{"compound": "*SiH3SiH2 → *SiH3 + *SiH2 on the Si-terminated (111) facet of C54-TiSi2", "method": "harmonic transition-state theory on rev-vdW-DF2", "remark": "this method missed its lab check on barriers", "log₁₀ of the forward rate constant kf (s⁻¹) at 200 °C": 10.4, "log₁₀ of the forward rate constant kf (s⁻¹) at 300 °C": 10.8, "log₁₀ of the forward rate constant kf (s⁻¹) at 400 °C": 11.0, "base-10 logarithm of the per-site reverse rate constant in s⁻¹ at 300 °C and unit coverages": 9.4}
{"compound": "diamond (C)", "system": "point defect Fe_i", "method": "r²SCAN", "remark": "a lower state may be missing", "number of unpaired spins in charge state +2": 0.0, "number of unpaired spins in charge state +1": 1, "number of unpaired spins in charge state 0": 2, "number of unpaired spins in charge state -1": 1, "number of unpaired spins in charge state -2": 0.0, "Fe local moment for q = +1 (PAW sphere) [μ_B]": 0.68}